Computed values

Formula & System & Method & Result \\
\hline
gaseous ScCl3(NHMe2) & - & PBE0-D3(BJ) & permanent electric dipole moment 5.88 D; HOMO energy level -8.57 eV; calculated ΔE_HOMO-LUMO 7.13 eV; zero-point vibrational energy 261.2 kJ/mol; standard entropy S° at 298 K 443 J/(mol K); harmonic wavenumber of the most intense infrared absorption 447 cm^-1 \\
gaseous IrH2Cl2 & name: dichlorodihydridoiridium & ωB97M-V without VV10//ωB97X-D3(BJ) & permanent electric dipole moment 0.19 D \\
gaseous Ir(dmp)3 & dmp: 3-dimethylaminopropyl & PBE0-D3(BJ) & permanent electric dipole moment 4.90 D; HOMO energy level -4.65 eV; calculated ΔE_HOMO-LUMO 4.31 eV; zero-point vibrational energy 1338.2 kJ/mol; standard entropy S° at 298 K 626 J/(mol K); harmonic wavenumber of the most intense infrared absorption 2995 cm^-1 \\
free pair of neutral nitrogen and silver atoms & lowest electronic state found, positive if the Ag end is positive & scalar-relativistic r2SCAN & dipole at 1.6 Å internuclear separation 2.56 D; dipole at 1.8 Å internuclear separation 3.08 D; dipole at 2 Å internuclear separation 3.23 D \\
gaseous [GaCl2(NEt2)]2 & - & PBE0-D3(BJ) & permanent electric dipole moment 0.05 D; HOMO energy level -8.15 eV; calculated ΔE_HOMO-LUMO 7.42 eV; zero-point vibrational energy 757.2 kJ/mol; standard entropy S° at 298 K 657 J/(mol K); harmonic wavenumber of the most intense infrared absorption 426 cm^-1 \\
gaseous SeI4 & name: selenium tetraiodide & ωB97M-V without VV10//ωB97X-D3(BJ) & permanent electric dipole moment 2.18 D \\
gaseous MoO(NHSiH2NHSiH2F)F3 & - & ωB97X-D3(BJ) & magnitude of the dipole moment 4.14 D \\
free pair of neutral titanium and bromine atoms & lowest electronic state found, positive if the Br end is positive & scalar-relativistic r2SCAN & dipole at 2 Å internuclear separation -2.21 D; dipole at 2.2 Å internuclear separation -3.06 D \\